Computed values

Calculations on MnAl$_2$Se$_3$S (No. 1) with r²SCAN yield a vibrational free energy at 50 K of 39 meV per atom, a vibrational free energy at 100 K of 35 meV per atom, a vibrational free energy at 200 K of 18 meV per atom, a vibrational free energy at 298 K of -10 meV per atom, a vibrational free energy at 600 K of -135 meV per atom and a vibrational free energy at 1000 K of -359 meV per atom.
With r²SCAN, we obtain for strontium magnesium titanium nitride (SrMg$_3$TiN$_4$) (No. 8) a vibrational free energy at 50 K of 70 meV per atom, a vibrational free energy at 100 K of 69 meV per atom, a vibrational free energy at 200 K of 62 meV per atom, a vibrational free energy at 298 K of 47 meV per atom, a vibrational free energy at 600 K of -32 meV per atom and a vibrational free energy at 1000 K of -193 meV per atom.
Calculations on PdPS (Pbcn) with r²SCAN+rVV10 yield a vibrational free energy at 50 K of 50 meV per atom, a vibrational free energy at 100 K of 48 meV per atom, a vibrational free energy at 200 K of 35 meV per atom, a vibrational free energy at 298 K of 14 meV per atom, a vibrational free energy at 600 K of -90 meV per atom and a vibrational free energy at 1000 K of -285 meV per atom.
With r²SCAN, we obtain for orthorhombic-I zirconia (No. 61) a vibrational free energy at 50 K of 70 meV per atom, a vibrational free energy at 100 K of 69 meV per atom, a vibrational free energy at 200 K of 62 meV per atom, a vibrational free energy at 298 K of 48 meV per atom, a vibrational free energy at 600 K of -30 meV per atom and a vibrational free energy at 1000 K of -189 meV per atom.